DFT results

- YGaH6 in R-3m, no. 166, biaxially strained by +1% in the (0001) plane: PBEsol average DOS within approximately ±0.2 eV of the Fermi level 0.110 states/eV per atom, elastic strain energy 0.843 meV per atom, mean biaxial stress (tension positive) 1.691 GPa
- GeSi3 in P-4m2, +1.6% uniaxial strain along [100]: r²SCANh computed electronic band gap 0.98 eV